Calculated properties

We ran r2SCAN meta-GGA on the (221) surface of SrLaAl3O7 (space group Cmm2) and found that its surface energy is 1.35 J/m². We ran r2SCAN meta-GGA on a monoclinic Cu2S3Sn(13-1) slab and found that its surface energy is 0.37 J/m². We ran r2SCAN meta-GGA on a Mn4Si7(104) slab (space group No. 116) (remark: may be polar) and found that its surface energy is 1.96 J/m². We ran r2SCAN meta-GGA on a Be2Pt3(10-11) slab (space group No. 164) and found that its surface energy is 2.16 J/m². We ran r2SCAN meta-GGA on a CuN2Ti4(0001) slab (space group No. 166) and found that its surface energy is 1.90 J/m². When an As8Ge15P24Zn16Zr(01-1) slab (space group No. 1) is calculated with r2SCAN meta-GGA, the surface energy is 0.89 J/m². We ran r2SCAN+rVV10 on a NiOsSb6(010) slab (space group No. 12) (NSP calculation) and found that its surface energy is 1.03 J/m². When the (201) surface of KCd2Sb2 (space group P4/nmm) is calculated with r2SCAN+rVV10, the surface energy is 0.46 J/m².